Calculated properties

S at the Σ13 (431)[-111] symmetric tilt grain boundary in fcc Cu, 1.02 solute atoms per nm²
functional: RPBE
remark: the same calculation in r2SCAN missed its lab check
E_seg at the most stable site (reference: most stable site in bulk Cu, negative = bound): -0.93 eV